Relaxed structures from a DFT study of Be on Si's site at the perfect screw dislocation in Si (Fd-3m)

They can include metastable forms and reference structures, such as a clean host or a free molecule. Learned potentials proposed many of the starting structures, and made any amorphous part.

The defect in the dipole's cell (BeSi575, charge -1, net moment 1 μB), relaxed in r2SCAN:
576
Lattice="20.3435 -18.8596 1.9249 19.8426 18.8596 -1.9245 0 0 15.3992" pbc="T T T"
Si 28.898 9.801 -0.947
Si 13.284 8.971 -0.692
Si 26.661 9.065 -0.727
Si 13.28 6.614 -0.626
Si 15.502 9.781 -0.554
Si 24.412 13.008 -0.572
Si 17.764 5.879 -0.46
Si 24.445 5.924 -0.525
Si 19.974 9.041 -0.492
Si 22.196 9.844 -0.532
Si 15.499 12.141 -0.526
Si 22.188 12.203 -0.483
Si 19.983 6.684 -0.447
Si 17.719 12.94 -0.447
Si 17.793 3.523 -0.319
Si 17.695 15.296 -0.32
Si 19.908 16.108 -0.294
Si 19.845 18.461 -0.05
Si 13.57 -0.455 0.05
Si 15.734 0.363 -0.028
Si 39.053 0.391 0.005
Si 5.594 0.441 0.081
Si 28.786 0.52 0.291
Si 24.644 -3.507 0.396
Si 13.503 -2.815 0.361
Si 5.486 2.786 0.358
Si 34.4 3.43 0.377
Si 26.864 -2.698 0.536
Si 11.319 -3.707 0.645
Be 32.34 2.624 0.641
Si 7.718 3.51 0.608
Si 11.307 -6.027 0.721
Si 7.712 5.886 0.703
Si 29.145 -6.662 0.836
Si 30.036 6.641 0.863
Si 30.027 9.005 0.926
Si 9.057 -6.697 1.047
Si 9.926 6.657 1.049
Si 9.926 9.022 0.969
Si 31.36 -5.884 1.177
Si 27.777 5.99 1.18
Si 12.162 9.77 1.187
Si 25.55 9.845 1.244
Si 31.348 -3.505 1.264
Si 27.77 3.67 1.26
Si 14.41 5.847 1.345
Si 25.546 12.21 1.303
Si 6.763 -2.667 1.38
Si 12.205 2.678 1.35
Si 16.632 6.649 1.439
Si 23.328 6.705 1.41
Si 16.625 9.007 1.387
Si 23.321 9.063 1.376
Si 18.847 9.809 1.432
Si 14.371 12.944 1.375
Si 4.543 -3.488 1.501
Si 33.562 -2.726 1.495
Si 25.578 2.794 1.535
Si 14.426 3.488 1.493
Si 21.107 5.903 1.485
Si 18.836 12.165 1.472
Si 21.055 12.969 1.465
Si 10.285 -0.552 1.604
Si 18.918 2.736 1.64
Si 21.13 3.546 1.618
Si 21.025 15.324 1.602
Si 33.432 -0.347 1.741
Si 25.501 0.435 1.844
Si 23.337 -0.381 1.92
Si 2.193 0.417 1.905
Si 12.404 0.353 1.884
Si 18.988 0.385 1.905
Si 35.682 0.395 1.888
Si 16.782 -0.433 1.955
Si 6.675 -0.34 2.028
Si 19.152 -16.116 2.179
Si 21.364 -15.306 2.201
Si 21.279 -3.54 2.209
Si 16.831 -2.787 2.187
Si 35.638 2.741 2.226
Si 21.347 -12.951 2.333
Si 19.088 -6.702 2.339
Si 21.306 -5.894 2.349
Si 14.619 -3.594 2.291
Si 23.489 -2.723 2.255
Si 4.36 3.575 2.285
Si 16.873 -12.225 2.377
Si 23.565 -12.148 2.408
Si 16.876 -9.868 2.427
Si 23.566 -9.79 2.441
Si 19.095 -9.058 2.383
Si 14.63 -5.95 2.421
Si 14.668 -13.068 2.475
Si 25.791 -6.626 2.513
Si 10.154 -2.777 2.512
Si 31.156 3.469 2.479
Si 12.415 -9.102 2.626
Si 25.785 -8.982 2.577
Si 12.417 -6.752 2.632
Si 28.039 -3.49 2.581
Si 28.027 -5.858 2.7
Si 8.814 2.868 2.655
Si 31.144 5.818 2.731
Si 28.803 0.58 2.813
Si 8.71 0.561 2.931
Si 28.898 9.817 2.905
Si 7.937 -5.873 3.038
Si 11.06 5.852 3.042
Si 32.506 -6.736 3.1
Si 28.936 2.886 3.11
Si 26.666 9.067 3.149
Si 7.946 -3.503 3.155
Si 30.248 -2.76 3.216
Si 11.062 3.485 3.183
Si 13.284 6.64 3.229
Si 26.669 6.709 3.162
Si 13.277 9.003 3.162
Si 24.444 5.929 3.333
Si 15.501 9.794 3.291
Si 22.194 9.837 3.315
Si 15.49 12.155 3.315
Si 24.41 12.997 3.266
Si 34.695 -3.548 3.416
Si 17.758 5.871 3.387
Si 19.979 6.677 3.398
Si 19.971 9.035 3.355
Si 22.187 12.195 3.363
Si 17.713 12.949 3.401
Si 36.916 -2.768 3.539
Si 3.393 -2.718 3.482
Si 15.565 2.698 3.475
Si 17.782 3.513 3.526
Si 24.461 3.574 3.458
Si 17.685 15.307 3.529
Si 22.249 2.768 3.565
Si 19.9 16.111 3.559
Si 26.774 -0.334 3.716
Si 3.239 -0.377 3.819
Si 36.859 -0.413 3.762
Si 15.606 0.355 3.83
Si 22.291 0.417 3.833
Si 32.489 0.398 3.833
Si 39.072 0.391 3.826
Si 19.825 18.462 3.822
Si 13.381 -0.461 3.931
Si 20.101 -0.402 3.86
Si 5.405 0.435 3.899
Si 22.492 -16.092 4.099
Si 18.022 -15.341 4.138
Si 17.951 -3.572 4.127
Si 20.162 -2.755 4.105
Si 30.383 -0.537 4.126
Si 24.638 -3.485 4.242
Si 13.49 -2.807 4.209
Si 5.473 2.795 4.21
Si 34.503 3.486 4.233
Si 18.009 -12.986 4.277
Si 24.688 -12.931 4.335
Si 20.227 -12.179 4.269
Si 20.222 -9.822 4.309
Si 15.754 -6.733 4.334
Si 22.439 -6.657 4.299
Si 17.971 -5.927 4.258
Si 13.529 -12.259 4.431
Si 15.753 -9.09 4.366
Si 22.443 -9.016 4.351
Si 24.661 -5.848 4.394
Si 26.856 -2.661 4.359
Si 32.262 2.717 4.371
Si 26.91 -12.148 4.506
Si 13.537 -9.905 4.504
Si 26.911 -9.793 4.518
Si 11.258 -3.532 4.459
Si 7.658 3.685 4.494
Si 11.266 -5.907 4.556
Si 7.671 6.005 4.569
Si 29.147 -6.681 4.69
Si 30.021 6.656 4.702
Si 29.14 -9.04 4.764
Si 9.93 9.028 4.82
Si 30.019 9.015 4.778
Si 9.052 -6.677 4.904
Si 9.923 6.669 4.894
Si 31.399 -6.013 5.013
Si 27.806 5.885 5.046
Si 31.41 -3.693 5.082
Si 27.809 3.509 5.135
Si 12.159 9.781 5.065
Si 25.534 9.869 5.092
Si 6.772 -2.699 5.2
Si 12.215 2.649 5.228
Si 14.41 5.835 5.192
Si 16.625 9.008 5.231
Si 23.315 9.065 5.227
Si 25.531 12.223 5.157
Si 14.38 12.922 5.243
Si 4.55 -3.505 5.338
Si 14.435 3.471 5.346
Si 21.099 5.907 5.334
Si 16.632 6.646 5.287
Si 23.319 6.708 5.261
Si 18.849 9.809 5.278
Si 18.839 12.168 5.316
Si 21.062 12.973 5.311
Si 33.592 -2.794 5.362
Si 25.58 2.789 5.39
Si 21.035 15.33 5.446
Si 8.69 0.531 5.453
Si 18.909 2.738 5.486
Si 21.121 3.552 5.465
Si 6.571 -0.374 5.732
Si 33.655 -0.434 5.661
Si 18.968 0.385 5.732
Si 25.688 0.443 5.66
Si 16.779 -0.435 5.759
Si 23.464 -0.372 5.761
Si 2.192 0.415 5.803
Si 35.823 0.369 5.755
Si 12.301 0.322 5.878
Si 19.162 -16.119 6.02
Si 21.375 -15.314 6.048
Si 16.824 -2.786 6.027
Si 14.614 -3.597 6.136
Si 21.289 -3.53 6.063
Si 23.505 -2.715 6.113
Si 35.663 2.708 6.093
Si 4.358 3.573 6.141
Si 21.354 -12.958 6.181
Si 16.879 -12.215 6.225
Si 19.097 -9.052 6.234
Si 19.092 -6.696 6.193
Si 21.312 -5.887 6.201
Si 14.656 -13.018 6.323
Si 23.573 -12.155 6.259
Si 16.876 -9.858 6.277
Si 23.566 -9.798 6.29
Si 14.63 -5.952 6.262
Si 12.407 -9.095 6.447
Si 25.793 -9.014 6.421
Si 12.408 -6.738 6.434
Si 25.787 -6.651 6.357
Si 28.009 -3.497 6.402
Si 8.822 2.754 6.361
Si 31.127 3.484 6.44
Si 28.011 -5.864 6.543
Si 10.164 -2.886 6.505
Si 30.36 -0.571 6.647
Si 31.133 5.851 6.57
Si 10.267 -0.58 6.781
Si 28.892 9.814 6.756
Si 7.92 -5.868 6.897
Si 30.257 -2.878 6.924
Si 11.043 5.847 6.885
Si 32.502 -6.723 6.999
Si 7.916 -3.502 7.034
Si 11.03 3.479 7.005
Si 26.656 6.724 6.968
Si 13.284 8.968 7.007
Si 26.657 9.072 6.974
Si 28.916 2.766 7.084
Si 13.28 6.612 7.073
Si 15.504 9.777 7.143
Si 24.413 13.007 7.128
Si 17.764 5.881 7.239
Si 24.441 5.927 7.176
Si 19.973 9.042 7.207
Si 22.197 9.844 7.168
Si 15.502 12.135 7.172
Si 22.188 12.203 7.216
Si 34.705 -3.584 7.286
Si 3.412 -2.721 7.324
Si 15.583 2.707 7.334
Si 24.451 3.572 7.307
Si 19.984 6.685 7.253
Si 17.72 12.937 7.252
Si 36.916 -2.778 7.404
Si 22.239 2.768 7.408
Si 17.793 3.525 7.381
Si 17.697 15.293 7.381
Si 19.909 16.106 7.405
Si 32.396 0.33 7.544
Si 22.288 0.414 7.636
Si 13.57 -0.454 7.75
Si 3.368 -0.377 7.677
Si 20.081 -0.403 7.686
Si 26.666 -0.368 7.706
Si 36.867 -0.429 7.67
Si 15.735 0.364 7.672
Si 39.058 0.387 7.703
Si 19.846 18.458 7.651
Si 5.594 0.439 7.78
Si 22.489 -16.091 7.96
Si 18.034 -15.339 7.979
Si 17.942 -3.566 7.974
Si 20.153 -2.754 7.95
Si 28.785 0.538 7.981
Si 18.011 -12.985 8.123
Si 20.229 -12.181 8.113
Si 22.437 -6.663 8.149
Si 17.964 -5.923 8.107
Si 24.645 -3.503 8.095
Si 13.504 -2.813 8.06
Si 5.487 2.784 8.058
Si 34.524 3.467 8.086
Si 24.69 -12.93 8.195
Si 20.222 -9.825 8.157
Si 15.751 -9.085 8.217
Si 22.443 -9.02 8.199
Si 15.745 -6.728 8.185
Si 24.66 -5.862 8.241
Si 26.865 -2.694 8.235
Si 32.304 2.649 8.218
Si 13.524 -12.234 8.291
Si 11.319 -3.705 8.345
Si 7.718 3.509 8.307
Si 26.905 -12.129 8.404
Si 13.523 -9.87 8.353
Si 26.909 -9.778 8.396
Si 11.307 -6.024 8.421
Si 7.711 5.884 8.403
Si 29.144 -6.669 8.535
Si 29.144 -9.033 8.616
Si 30.02 6.663 8.566
Si 30.024 9.022 8.632
Si 9.926 6.654 8.749
Si 9.925 9.018 8.669
Si 9.055 -6.688 8.751
Si 31.358 -5.899 8.878
Si 27.766 6.003 8.882
Si 12.161 9.764 8.888
Si 25.55 9.847 8.948
Si 31.35 -3.525 8.969
Si 27.757 3.683 8.957
Si 14.41 5.847 9.046
Si 25.545 12.211 9.005
Si 6.763 -2.669 9.081
Si 12.205 2.678 9.05
Si 16.632 6.65 9.139
Si 23.329 6.706 9.113
Si 16.624 9.007 9.088
Si 23.321 9.064 9.078
Si 18.847 9.809 9.132
Si 14.379 12.916 9.084
Si 4.542 -3.489 9.2
Si 33.583 -2.802 9.214
Si 25.571 2.795 9.237
Si 14.425 3.488 9.193
Si 21.108 5.905 9.186
Si 18.836 12.165 9.173
Si 21.055 12.969 9.165
Si 10.285 -0.552 9.304
Si 18.918 2.738 9.341
Si 21.131 3.548 9.322
Si 21.025 15.323 9.303
Si 33.474 -0.46 9.488
Si 25.502 0.435 9.543
Si 23.337 -0.381 9.619
Si 2.194 0.416 9.604
Si 12.404 0.353 9.584
Si 18.988 0.386 9.606
Si 35.698 0.359 9.6
Si 16.782 -0.432 9.656
Si 6.675 -0.342 9.728
Si 19.153 -16.121 9.875
Si 21.366 -15.307 9.899
Si 21.278 -3.54 9.909
Si 16.831 -2.785 9.887
Si 21.346 -12.952 10.032
Si 19.087 -6.703 10.039
Si 21.305 -5.895 10.049
Si 14.619 -3.592 9.991
Si 23.489 -2.723 9.954
Si 35.654 2.702 9.963
Si 4.36 3.574 9.983
Si 16.88 -12.224 10.074
Si 23.565 -12.149 10.108
Si 16.874 -9.866 10.125
Si 23.565 -9.791 10.14
Si 19.095 -9.06 10.082
Si 14.631 -5.947 10.122
Si 14.656 -13.029 10.167
Si 25.789 -6.628 10.213
Si 10.154 -2.776 10.213
Si 12.415 -9.096 10.328
Si 25.784 -8.983 10.277
Si 12.417 -6.747 10.333
Si 28.038 -3.495 10.278
Si 31.164 3.467 10.276
Si 28.026 -5.862 10.399
Si 8.814 2.868 10.355
Si 31.157 5.831 10.415
Si 28.804 0.56 10.5
Si 8.709 0.561 10.631
Si 28.903 9.808 10.62
Si 7.937 -5.874 10.745
Si 11.059 5.852 10.743
Si 32.507 -6.745 10.802
Si 28.913 2.864 10.796
Si 7.947 -3.503 10.858
Si 30.246 -2.771 10.914
Si 11.062 3.484 10.883
Si 13.284 6.639 10.93
Si 26.674 6.71 10.873
Si 13.277 9.002 10.864
Si 26.667 9.067 10.853
Si 24.447 5.929 11.037
Si 15.503 9.788 10.997
Si 22.193 9.838 11.016
Si 15.493 12.147 11.027
Si 24.409 12.997 10.968
Si 34.709 -3.589 11.134
Si 17.757 5.871 11.088
Si 19.978 6.678 11.099
Si 19.971 9.035 11.056
Si 22.186 12.196 11.064
Si 17.714 12.946 11.105
Si 36.921 -2.78 11.245
Si 3.393 -2.719 11.183
Si 15.565 2.698 11.175
Si 17.781 3.514 11.227
Si 24.468 3.574 11.167
Si 17.688 15.302 11.236
Si 22.254 2.768 11.269
Si 19.901 16.111 11.261
Si 26.772 -0.339 11.413
Si 3.239 -0.378 11.52
Si 36.867 -0.427 11.481
Si 32.503 0.345 11.531
Si 15.606 0.355 11.53
Si 22.293 0.417 11.533
Si 39.076 0.386 11.53
Si 19.826 18.461 11.527
Si 13.38 -0.461 11.631
Si 20.103 -0.402 11.56
Si 5.405 0.435 11.599
Si 22.492 -16.094 11.799
Si 18.029 -15.349 11.836
Si 17.952 -3.572 11.827
Si 20.162 -2.755 11.805
Si 30.378 -0.551 11.822
Si 24.637 -3.487 11.941
Si 13.49 -2.806 11.91
Si 5.472 2.795 11.909
Si 18.004 -12.992 11.979
Si 24.687 -12.932 12.035
Si 20.224 -12.183 11.968
Si 20.219 -9.825 12.009
Si 15.754 -6.732 12.034
Si 22.437 -6.66 11.999
Si 17.972 -5.927 11.958
Si 34.524 3.469 11.958
Si 13.542 -12.252 12.144
Si 15.756 -9.089 12.068
Si 22.441 -9.019 12.05
Si 24.659 -5.85 12.093
Si 26.856 -2.666 12.057
Si 32.304 2.655 12.113
Si 26.91 -12.15 12.206
Si 13.539 -9.898 12.206
Si 26.91 -9.795 12.218
Si 11.258 -3.532 12.16
Si 7.657 3.685 12.194
Si 11.267 -5.908 12.259
Si 7.67 6.005 12.269
Si 29.145 -6.683 12.39
Si 30.05 6.601 12.433
Si 29.139 -9.041 12.463
Si 9.93 9.03 12.521
Si 30.033 8.978 12.485
Si 9.055 -6.682 12.612
Si 9.923 6.671 12.594
Si 31.398 -6.018 12.712
Si 27.818 5.871 12.75
Si 31.409 -3.699 12.782
Si 12.158 9.784 12.766
Si 25.535 9.868 12.795
Si 6.772 -2.698 12.901
Si 12.214 2.649 12.928
Si 27.842 3.499 12.856
Si 14.409 5.834 12.893
Si 16.625 9.005 12.936
Si 23.315 9.065 12.927
Si 25.532 12.222 12.857
Si 14.377 12.93 12.948
Si 4.549 -3.504 13.038
Si 14.434 3.471 13.047
Si 21.1 5.907 13.034
Si 16.632 6.645 12.99
Si 23.319 6.707 12.963
Si 18.849 9.808 12.98
Si 18.84 12.166 13.019
Si 21.062 12.973 13.012
Si 33.594 -2.806 13.059
Si 25.599 2.784 13.094
Si 21.036 15.33 13.148
Si 8.69 0.531 13.153
Si 18.909 2.737 13.185
Si 21.121 3.551 13.166
Si 33.649 -0.452 13.384
Si 6.571 -0.373 13.433
Si 18.968 0.384 13.431
Si 25.694 0.439 13.364
Si 16.779 -0.436 13.459
Si 23.467 -0.373 13.461
Si 2.192 0.415 13.504
Si 35.814 0.375 13.458
Si 12.301 0.323 13.577
Si 19.161 -16.124 13.726
Si 21.374 -15.317 13.746
Si 16.824 -2.787 13.727
Si 14.614 -3.599 13.836
Si 21.29 -3.531 13.763
Si 23.506 -2.716 13.813
Si 35.658 2.712 13.84
Si 4.357 3.574 13.84
Si 21.351 -12.96 13.881
Si 16.878 -12.221 13.93
Si 19.096 -9.055 13.935
Si 19.092 -6.698 13.893
Si 21.311 -5.888 13.901
Si 14.658 -13.031 14.035
Si 23.57 -12.156 13.958
Si 16.875 -9.863 13.979
Si 23.564 -9.8 13.989
Si 14.63 -5.955 13.963
Si 25.791 -9.016 14.12
Si 12.408 -6.743 14.136
Si 25.784 -6.654 14.056
Si 28.005 -3.501 14.1
Si 8.822 2.755 14.061
Si 12.41 -9.102 14.153
Si 28.007 -5.866 14.242
Si 10.164 -2.886 14.205
Si 31.223 3.327 14.238
Si 30.361 -0.576 14.337
Si 31.168 5.743 14.301
Si 10.267 -0.579 14.481
Si 7.92 -5.868 14.599
Si 30.25 -2.878 14.616
Si 11.043 5.848 14.585
Si 32.501 -6.72 14.701
Si 7.916 -3.502 14.735
Si 11.03 3.48 14.704
Si 26.663 6.715 14.671
Si 28.958 2.739 14.802
Si 34.698 -3.57 14.994
Si 3.412 -2.72 15.025
Si 15.582 2.706 15.034
Si 24.458 3.568 15.006
Si 36.913 -2.773 15.106
Si 32.355 0.461 15.147
Si 22.243 2.766 15.106
Si 22.29 0.413 15.336
Si 3.369 -0.376 15.378
Si 20.082 -0.404 15.385
Si 26.667 -0.375 15.411
Si 36.86 -0.422 15.371
Si 20.154 -2.755 15.65
Si 22.487 -16.09 15.661
Si 18.028 -15.345 15.681
Si 17.942 -3.568 15.673
Si 18.01 -12.991 15.829
Si 20.227 -12.183 15.813
Si 22.436 -6.665 15.849
Si 17.963 -5.925 15.807
Si 24.69 -12.929 15.895
Si 20.221 -9.827 15.857
Si 15.749 -9.092 15.92
Si 22.441 -9.022 15.898
Si 15.745 -6.733 15.885
Si 24.658 -5.864 15.941
Si 13.528 -12.255 16.008
Si 26.905 -12.127 16.104
Si 13.524 -9.887 16.056
Si 26.91 -9.775 16.096
Si 29.145 -9.027 16.315
